First-principles data

compound, system, method, remark, C_Q (e²qQ/h) of ¹⁷O [MHz], ηQ
non-crystalline InGaZnO4, "O atom (bonded to 3 In and 1 Ga at 1.99 to 2.35 Å), quenched structure 7, no defects", r2SCAN meta-GGA, such values missed their lab check; a learned potential made the glass, 3.43, 0.23